DFT results

formula & system & method & remark & result \\
\hline
O interstitial near the amorphous SiO$_2$/amorphous InGaZnO$_4$ interface & 5.7 Å inside amorphous InGaZnO$_4$ from interface 1, coordinated by 1 In, 1 O and 1 Zn in the +2 charge state and by 2 Ga, 1 In and 1 Zn in the -2 state & HISS & one site in one model; the defect moves or rebonds away from this site; not converged with the cell's size; an unsure charge correction; its depth differs with its charge; the same calculation in HSE06 missed its lab check & (+2/0) charge transition level above the a-InGaZnO$_4$ VBM 1.79 eV \\
C on O's site with added H near the interface of amorphous Al2O3 on amorphous InGaZnO4 & 6.3 Å into the amorphous InGaZnO4 from interface 2 & r²SCAN & one site in one model; a metastable level in HSE06; the glass itself may hold the carrier; the passivant doesn't stay bonded at the defect; includes a wider rearrangement of the stack; the same calculation in HSE06 missed its lab check & (+4/+3) charge transition level above the a-InGaZnO$_4$ VBM 0.97 eV \\